Crystal  Space group  System  Method  Remark  Result  experiment
CsCl-type CoSi  Pm-3m  no spin  r²SCAN  -  crystal density 7.00 g cm⁻³; cohesive energy per atom 4.95 eV per atom; total density of states (TDOS) at E_F 0.991 per eV per atom  CoSi (P213): density = 6.582 g/cm³ (X-ray)
CrF6Hg3O2  R-3m  -  r2SCAN+U+rVV10  -  cell volume per atom 14 Å3/atom  -
AlFeMn6Si2  P21  -  r²SCAN  the magnetic order is undecided  net magnetic moment μ 0.4 μB per atom  -
AgCdTaTe4  I222  -  the learned potential PET-MAD, at its own relaxed structure and not DFT's  -  MLIP-relaxed volume 35.51 Å3/atom; formation energy from a machine learning potential at its own optimized geometries -0.325 eV per atom; MLIP energy above competing phases (MLIP-relaxed structures) 66 meV per atom  -
Bi2LiO6Os  P21/c  -  r²SCAN  -  net magnetic moment μ 0.0 μB per atom  -
CrITe2V  Pnma  transition: Curie  PBE force theorem, Monte Carlo  -  T_C from force-theorem J_ij 188 K  -
Cs3NiO6  P-1  -  r2SCAN+U  -  crystal density 4.07 g cm⁻³  -
B4C4GdY  P4/m  -  r²SCAN  -  largest local moment 6.99 Bohr magnetons; saturation magnetic polarisation J_s 0.80 T; absolute spin polarisation at the Fermi level 2 %; FM stabilisation energy against the most favourable competing order 4 meV per magnetic atom  -